DFT results

Calculations on an O atom (bonded to 1 In and 3 Ga; 3.35 Å from the defect) at interstitial H (charge +1; as a hydroxyl; nearest metals Ga at 2.4 Å, In at 2.4 Å, Zn at 2.5 Å, Ga at 2.6 Å and Ga at 2.9 Å) in a-In–Ga–Zn–O with cation ratio In:Ga:Zn = 2:3:1 with HSE06 on r2SCAN geometries (remark: such values missed their lab check; a learned potential made the glass) yield a ¹⁷O NMR quadrupolar coupling parameter C_Q of 3.55 MHz.
Calculations on an O atom (bonded to 3 In at 2.05 to 2.12 Å) in low-density amorphous InGaZnO₄ (4.75 g/cm³) (pristine structure from quench run 8) with HSE06 on r2SCAN geometries (remark: such values missed their lab check; a learned potential made the glass) yield a ¹⁷O NMR quadrupolar coupling parameter C_Q of 4.84 MHz.